| crystal | symmetry | system | method | remark | result | experiment |
|---|---|---|---|---|---|---|
| CaRhCu | Imma, no. 74 | - | r2SCAN+rVV10 | - | G-modulus 45 GPa; elastic modulus 118 GPa | - |
| LiSbO<sub>2</sub> | C2/c, no. 15 | - | rev-vdW-DF2 | - | crystal density 4.30 g/cc; formation energy with respect to competing phases 49 meV per atom | - |
| CO<sub>2</sub> | P4<sub>2</sub>/mnm, no. 136 | - | r2SCAN+rVV10 | - | crystal density 1.81 g/cc; formation energy with respect to competing phases 9 meV per atom; cohesive energy of the solid 5.84 eV per atom | CO2 (cubic, Pa-3): density 1.56 g/cm³ (194 K) |
| Mn<sub>16</sub>SbO<sub>31</sub> | Cm, no. 8 | - | r2SCAN+U | - | formation energy from the elements -1.77 eV per atom | - |
| Sc6Ga2O | Fm-3m | - | r2SCAN | - | surface energy γ of the lowest-energy face in its most stable termination 1.14 J/m2; Φ (lowest-energy face, lowest-energy termination) 3.12 eV | - |
| Pt<sub>3</sub>SnBi<sub>2</sub> | Cmcm, no. 63 | pH: 0 | RPBE | - | electrode potential for OH adsorption calculated with RPBE 1.08 V; electrosorption valency γ(OH) from DFT-RPBE -0.80 | - |
| HoNbGe | P4/nmm | - | r2SCAN | 4f moments left out | net magnetic moment μ 0.22 μB per atom | - |
| Zn4TeSe3 | R3m | interstitial O | r2SCAN+rVV10 | - | binding energy of a single interstitial O atom 0.36 eV; relaxation volume of one O interstitial 10.7 Å3; ΔM<sub>tot</sub> of the cell on adding one O atom 0.00 Bohr magnetons | - |